Calculated properties

the reaction CH3CH(CH3)OH* → CH3CH(CH3)O* + H* on Rh(111) precovered with 1.3 hfac per nm², 1.57 nm² cell, hfac: hexafluoroacetylacetonate; harmonic transition-state theory on r²SCAN+rVV10//rev-vdW-DF2 (remark: the same calculation in rev-vdW-DF2 missed its lab check on clean surfaces' barriers; the barrier may be too high, as the path starts above the reactants' lowest state; any barrier to entering the layer is left out; the slab's lower magnetic state isn't used; may be too fast, as any rise to the separated fragments isn't counted); log10 of the reactive sticking probability at 300 °C, assuming no blocking by the layer: -0.1
the reaction Ru(tmm)(CO)3* → Ru(CH2C(CH)CH2)(CO)3* + H* on Ru(10-15) precovered with 8.9 O per nm², 1.69 nm² cell, tmm: trimethylenemethane; harmonic transition-state theory on optB88-vdW//rev-vdW-DF2 (remark: the same calculation in rev-vdW-DF2 missed its lab check on clean surfaces' barriers; the layer has a lower arrangement that the search missed; the layer rearranges into a higher form than its reference, and a lower one may exist; the search may have missed a lower arrangement of the layer; the barrier may be too low, as DFT didn't follow the whole path; may be too fast, as any rise to the separated fragments isn't counted); log10 of the reactive sticking probability at 300 °C, assuming no blocking by the layer: 0.0
CF3CHO(ads) → CF3CO(ads) + H(ads) on Ir(111) at a N precoverage of 3.9 nm⁻², periodic surface cell of 1.03 square nanometres; harmonic transition-state theory on r²SCAN+rVV10//rev-vdW-DF2 (remark: the same calculation in rev-vdW-DF2 missed its lab check on clean surfaces' barriers; any barrier to entering the layer is left out); log10 of the reactive sticking probability at 300 °C, assuming no blocking by the layer: 0.0
HCHO* → CH2* + O* on Mo(110) precovered with 1.7 C6H6/nm², periodic surface cell of 1.75 square nanometres; harmonic transition-state theory on optB88-vdW//rev-vdW-DF2 (remark: the same calculation in rev-vdW-DF2 missed its lab check on clean surfaces' barriers; any barrier to entering the layer is left out); log10 of the reactive sticking probability at 300 °C, assuming no blocking by the layer: 0.0